Simulation summary

crystal	symmetry	method	result
monoclinic LaBi3O6	C2/c, no. 15	r2SCAN+rVV10	density 7.96 g/cm³; energy above competing phases 27 meV/atom; cohesive energy 4.85 eV/atom
tetragonal ScNb2Pd	P4/nmm, no. 129	r²SCAN	formation energy -0.4 eV per atom